{"formula": "reaction CH2CO* + O* → CHCO* + OH* on the Ru(10-11) surface", "xc": "r²SCAN+rVV10//rev-vdW-DF2", "remark": "the same calculation in rev-vdW-DF2 missed its lab check", "transition-state energy relative to the separately adsorbed reactants [eV]": 1.52}
{"formula": "reaction H2O* + Br* → HBr* + OH* on the Mo(321) surface", "xc": "rev-vdW-DF2", "remark": "this method missed its lab check", "transition-state energy relative to the separately adsorbed reactants [eV]": 1.14}